{"formula": "TiS₂", "case": "titanium-site vanadium in a sheet, substitution level 1/12", "xc": "DFT-LDA", "a [Å]": 3.295, "geometric thickness (center to center of the outermost atoms) [Å]": 2.869, "⟨dNN⟩ (dopant site, 6-fold coordination) [Å]": 2.334, "relative change in area per atom [%]": -1.262}
{"formula": "tetragonal Ba₂Mg", "sg": "I4/mcm, No. 140", "xc": "GGA-PBEsol", "formation energy [eV/atom]": 0.02}
{"formula": "InP", "case": "film with its surfaces parallel to the (110) planes, ca. 8 Å thick, outermost phosphorus exchanged for nitrogen", "xc": "GGA-PBE", "VBM depth below vacuum [eV]": 4.79}
{"formula": "cubic TaNbCo₄", "sg": "F-43m, No. 216", "case": "v_Co (q = 0) defect, 24 atoms/cell", "xc": "GGA-PBEsol", "density of states within about 0.4 eV of the Fermi energy [states/eV per atom]": 1.472}
{"formula": "rutile-type SiO₂(001) slab", "case": "t_film = 8.1 Å", "measured": "SiO2 (amorphous): electron affinity 0.9 eV (300 K, approximate)", "xc": "GGA-PBEsol", "CBM depth below vacuum [eV]": 4.27}
{"formula": "IrCo3Si4", "sg": "R3", "case": "neutral Si-on-Ir antisite, 32-atom cell", "xc": "r²SCAN", "largest single-site spin moment (m_max) [μ_B]": 0.129}
{"formula": "cubic CaMgRh₄O₈", "sg": "F-43m, No. 216", "xc": "SevenNet-0 (machine-learned potential)", "formation energy [eV/atom]": -1.32}
{"formula": "tetragonal NaAgSc₂Te₃Se", "sg": "P4/mmm, No. 123", "xc": "r²SCAN", "remark": "doubtful: the cell and its end members may not have kept one structure", "energy relative to the composition-weighted average of NaAgSc₂Te₄ and NaAgSc₂Se₄ in their P4/mmm forms [meV atom⁻¹]": 19.05}
{"formula": "tetragonal Cd₂SSe", "sg": "P4/nmm, No. 129", "case": "Cl_S defect, substitution level 1/8", "xc": "r2SCAN+rVV10", "a [Å]": 3.939, "lattice constant c [Å]": 11.10, "⟨dNN⟩ (dopant site, 6-fold coordination) [Å]": 2.873, "relative change in volume per atom [%]": 0.889}
{"formula": "monoclinic CsK₃Ag₂Bi₂", "sg": "Pm, No. 6", "xc": "PBE+D3(BJ)", "volume [Å³ per atom]": 35.9}
{"formula": "monoclinic Li₄ZrPbO₆", "sg": "C2, No. 5", "xc": "GGA-PBE", "formation energy [eV/atom]": -2.08}
{"formula": "monoclinic Ni₃In₂Sb₂(001) slab", "sg": "C2/m, No. 12", "case": "t_film = 5.0 Å", "xc": "DFT-LDA", "remark": "doubtful: it includes the strain energy of another functional's geometry", "γ_surf [J m⁻²]": 0.76}
{"formula": "NaCl-type MgSe(001) slab", "case": "t_film = 8.2 Å", "xc": "MACE-MPA-0+D3(BJ) (machine-learned potential)", "γ_surf [J m⁻²]": 0.60}
{"formula": "orthorhombic GaAlN₂", "sg": "C222, No. 21", "case": "Ge_Al defect, -0.5% biaxial strain in the (110) plane (cubic {100}), 1 in 8 substituted", "xc": "SevenNet-0 (machine-learned potential)", "substitution energy E_sub [eV]": 2.71}
{"formula": "InGaSbAs", "sg": "R3m", "case": "(11-20) surface, 4.3 Å film", "xc": "DFT-LDA", "remark": "doubtful: it includes the strain energy of another functional's geometry", "γ_surf [J m⁻²]": 0.54}
{"formula": "tetragonal Ag₂NiSn(100) slab", "sg": "P4/nmm, No. 129", "case": "t_film = 6.3 Å", "xc": "GGA-PBE", "calculated bandgap [eV]": 0.00}
{"formula": "cubic IrSi(001) slab", "sg": "P2₁3, No. 198", "case": "t_film = 7.1 Å", "xc": "r²SCAN", "remark": "doubtful: it includes the strain energy of another functional's geometry", "γ_surf [J m⁻²]": 1.39}
{"formula": "monoclinic HfZrSn₂S₈", "sg": "Pm, No. 6", "xc": "HSE06@PBE", "calculated bandgap [eV]": 1.92}
{"formula": "trigonal Sn₄SSe₅Te₂", "sg": "P3m1, No. 156", "case": "Bi_Te defect (site 1 of 2), Bi doping level: 25%", "xc": "r²SCAN", "density of states within about 0.4 eV of the Fermi energy [states/eV per atom]": 0.280}
{"formula": "trigonal Al₃As₂Sb(11-20) slab", "sg": "P3m1, No. 156", "case": "t_film = 6.2 Å", "xc": "HSE06@PBE", "VBM depth below vacuum [eV]": 5.48}
{"formula": "BiSc₃Se₂Te₃S", "case": "v_Te (q = 0) defect (next to 3 Sc) in a sheet, 20-atom host supercell, chemical potentials taken from the elemental phases", "xc": "revTPSS", "remark": "doubtful: it includes the strain energy of another functional's geometry", "energy of formation [eV]": 2.85}
{"formula": "rhombohedral SnCdSSe", "sg": "R3m, No. 160", "case": "two-dimensional structure, 2-layer", "xc": "DFT-LDA", "remark": "doubtful", "VBM depth below vacuum [eV]": 5.30}
{"formula": "hexagonal Ge₃Si₃N₈", "sg": "P-6, No. 174", "case": "C_N defect (next to 3 Si), C doping level: 12.5%", "xc": "HSE", "calculated energy gap between occupied and unoccupied states [eV]": 0.000}
{"formula": "Ge2SbScSe5", "sg": "P3m1", "case": "sheet, 1 layer", "xc": "PET-OMat-S (machine-learned potential)", "remark": "doubtful: it includes the strain energy of another functional's geometry", "formation energy [eV/atom]": -0.61}